At the r²SCAN+rVV10 shifted to the HSE06 gap level, P2S3 (Pmn21) shows a refractive index in the long-wavelength limit of 2.39, an ion-clamped dielectric constant of 5.71, a RI at 589 nm of 2.53, a birefringence in the long-wavelength limit of 0.339, a Δn(589 nm) of 0.401 and a V-number of 13.

At the r²SCAN shifted to the HSE06 gap level, Ba2Nb2TeO10 (Pbca) shows a refractive index in the long-wavelength limit of 1.96, an ion-clamped dielectric constant of 3.82, a RI at 589 nm of 1.99, a birefringence in the long-wavelength limit of 0.047, a Δn(589 nm) of 0.050 and a V-number of 35.

At the r²SCAN+rVV10 shifted to the HSE06 gap level, KMnSb (P4/nmm, tetragonal) shows a refractive index in the long-wavelength limit of 2.79, an ion-clamped dielectric constant of 7.76, a RI at 589 nm of 3.53, a birefringence in the long-wavelength limit of 0.233, a Δn(589 nm) of 0.583 and an absorption threshold for vertical transitions at α = 1 μm⁻¹ of 1.83 eV.

At the r²SCAN+U shifted to the HSE06 gap level, GaVO3 (P6_3/mmc, hexagonal) shows a refractive index in the long-wavelength limit of 2.01, an ion-clamped dielectric constant of 4.03, a RI at 589 nm of 2.05, a birefringence in the long-wavelength limit of 0.083, a Δn(589 nm) of 0.087 and a V-number of 29.

At the r²SCAN+rVV10 shifted to the HSE06 gap level, BSe2 (P21/c) shows a refractive index in the long-wavelength limit of 2.33, an ion-clamped dielectric constant of 5.42, a RI at 589 nm of 2.48, a birefringence in the long-wavelength limit of 0.785, a Δn(589 nm) of 0.943 and an absorption threshold for vertical transitions at α = 1 μm⁻¹ of 3.05 eV.

According to r²SCAN+rVV10 shifted to the HSE06 gap, Rb2SmInI6 (R3, rhombohedral) has a refractive index in the long-wavelength limit of 2.01, an ion-clamped dielectric constant of 4.05, a RI at 589 nm of 2.13, a birefringence in the long-wavelength limit of 0.040, a Δn(589 nm) of 0.045 and a V-number of 9.8.

According to r²SCAN+rVV10 shifted to the HSE06 gap, NaPbAuS2 (P2/c, monoclinic) has a refractive index in the long-wavelength limit of 2.64, an ion-clamped dielectric constant of 6.96, a RI at 589 nm of 2.88, a birefringence in the long-wavelength limit of 0.172, a Δn(589 nm) of 0.178 and an absorption threshold for vertical transitions at α = 1 μm⁻¹ of 2.65 eV.

According to r²SCAN shifted to the HSE06 gap, K2NaSbF6 (P2_1/c, monoclinic) has a refractive index in the long-wavelength limit of 1.56, an ion-clamped dielectric constant of 2.42, a RI at 589 nm of 1.58, a birefringence in the long-wavelength limit of 0.004, a Δn(589 nm) of 0.004 and a V-number of 31.

At the r²SCAN+U+rVV10 shifted to the HSE06 gap level, VF3·3H2O (R3m, rhombohedral) shows a refractive index in the long-wavelength limit of 1.48, an ion-clamped dielectric constant of 2.19, a RI at 589 nm of 1.49, a birefringence in the long-wavelength limit of 0.063, a Δn(589 nm) of 0.064 and a V-number of 69.

According to r²SCAN shifted to the HSE06 gap, NaScNb(PO4)3 (R3c, rhombohedral) has a refractive index in the long-wavelength limit of 1.74, an ion-clamped dielectric constant of 3.03, a RI at 589 nm of 1.78, a birefringence in the long-wavelength limit of 0.013, a Δn(589 nm) of 0.012 and a V-number of 26.

According to r²SCAN shifted to the HSE06 gap, Na2ZnTiO4 (I-4, tetragonal) has a refractive index in the long-wavelength limit of 1.76, an ion-clamped dielectric constant of 3.11, a RI at 589 nm of 1.80, a birefringence in the long-wavelength limit of 0.001, a Δn(589 nm) of 0.002 and a V-number of 34.

According to r²SCAN shifted to the HSE06 gap, Ba2CuMgSb2F14 (P-1, triclinic) has a refractive index in the long-wavelength limit of 1.56, an ion-clamped dielectric constant of 2.44, a RI at 589 nm of 1.58, a birefringence in the long-wavelength limit of 0.026, a Δn(589 nm) of 0.027 and a V-number of 60.

According to r²SCAN+U shifted to the HSE06 gap, Ba4NiO6 (R-3c, rhombohedral) has a refractive index in the long-wavelength limit of 2.22, an ion-clamped dielectric constant of 4.91, a RI at 589 nm of 2.40, a birefringence in the long-wavelength limit of 0.013, a Δn(589 nm) of 0.022 and an absorption threshold for vertical transitions at α = 1 μm⁻¹ of 2.67 eV.

At the r²SCAN shifted to the HSE06 gap level, Ag2Cr2O7 (P-1, triclinic) shows a refractive index in the long-wavelength limit of 2.50, an ion-clamped dielectric constant of 6.26, a RI at 589 nm of 2.84, a birefringence in the long-wavelength limit of 0.328, a Δn(589 nm) of 0.582 and an absorption threshold for vertical transitions at α = 1 μm⁻¹ of 2.49 eV.

According to r²SCAN+rVV10 shifted to the HSE06 gap, C2H6BaN8O4 (C2/c, monoclinic) has a refractive index in the long-wavelength limit of 1.71, an ion-clamped dielectric constant of 2.93, a RI at 589 nm of 1.74, a birefringence in the long-wavelength limit of 0.251, a Δn(589 nm) of 0.267 and a V-number of 42.

According to r²SCAN+U shifted to the HSE06 gap, TlFePaO5 (P-1, triclinic) has a refractive index in the long-wavelength limit of 2.55, an ion-clamped dielectric constant of 6.52, a RI at 589 nm of 2.54, a birefringence in the long-wavelength limit of 0.650, a Δn(589 nm) of 0.870 and an absorption threshold for vertical transitions at α = 1 μm⁻¹ of 1.28 eV.

At the r²SCAN shifted to the HSE06 gap level, Na3B5O9·H2O (Pca2_1, orthorhombic) shows a refractive index in the long-wavelength limit of 1.54, an ion-clamped dielectric constant of 2.38, a RI at 589 nm of 1.55, a birefringence in the long-wavelength limit of 0.007, a Δn(589 nm) of 0.007 and a V-number of 84.

At the r²SCAN+rVV10 shifted to the HSE06 gap level, SmYGeBr2 (P3m1) shows a refractive index in the long-wavelength limit of 3.40, an ion-clamped dielectric constant of 11.6, a RI at 589 nm of 2.27, a birefringence in the long-wavelength limit of 0.999, a Δn(589 nm) of 1.209 and an absorption threshold for vertical transitions at α = 1 μm⁻¹ of 0.87 eV.

At the r²SCAN shifted to the HSE06 gap level, RbCaH2F (P4/mmm, tetragonal) shows a refractive index in the long-wavelength limit of 1.60, an ion-clamped dielectric constant of 2.57, a RI at 589 nm of 1.63, a birefringence in the long-wavelength limit of 0.019, a Δn(589 nm) of 0.024 and a V-number of 29.

According to r²SCAN+U shifted to the HSE06 gap, RbK2Ni2F7 (I4/mmm, tetragonal) has a refractive index in the long-wavelength limit of 1.50, an ion-clamped dielectric constant of 2.24, a RI at 589 nm of 1.51, a birefringence in the long-wavelength limit of 0.001, a Δn(589 nm) of 0.001 and a V-number of 74.

According to r²SCAN shifted to the HSE06 gap, Li4PtIrO6 (C2, monoclinic) has a refractive index in the long-wavelength limit of 2.37, an ion-clamped dielectric constant of 5.60, a RI at 589 nm of 1.94, a birefringence in the long-wavelength limit of 0.317, a Δn(589 nm) of 1.606 and an absorption threshold for vertical transitions at α = 1 μm⁻¹ of 1.78 eV.

According to r²SCAN+rVV10 shifted to the HSE06 gap, Cs2LiVSe4 (Fddd, orthorhombic) has a refractive index in the long-wavelength limit of 2.27, an ion-clamped dielectric constant of 5.14, a RI at 589 nm of 2.74, a birefringence in the long-wavelength limit of 0.064, a Δn(589 nm) of 0.428 and an absorption threshold for vertical transitions at α = 1 μm⁻¹ of 2.11 eV.

At the r²SCAN shifted to the HSE06 gap level, PbSnWO6 (P-31c, trigonal) shows a refractive index in the long-wavelength limit of 2.22, an ion-clamped dielectric constant of 4.91, a RI at 589 nm of 2.32, a birefringence in the long-wavelength limit of 0.031, a Δn(589 nm) of 0.017 and an absorption threshold for vertical transitions at α = 1 μm⁻¹ of 3.59 eV.

According to r²SCAN shifted to the HSE06 gap, Tl2PaSbO6 (Fm-3m, cubic) has a refractive index in the long-wavelength limit of 2.27, an ion-clamped dielectric constant of 5.16, a RI at 589 nm of 2.35, a V-number of 19, an absorption threshold for vertical transitions at α = 1 μm⁻¹ of 3.36 eV and a calculated offset of the absorption onset above the band gap of 0.28 eV.